Simulation summary

Q: What does DD-PBE0 on HSE06 geometries give for carbon replacing aluminum paired with germanium replacing aluminum in alpha-aluminium oxide in R-3c (charge +1, spin 1/2, about C3 symmetry, nucleus: Al with 6 O at 1.88 to 1.96 Å, 2.75 Å from the atom with the most spin)?
A: The ²⁷Al nuclear quadrupole coupling constant (NQCC) is 1.88 MHz and the integrated spin magnetization in the atom's Voronoi volume is 0.011 electrons.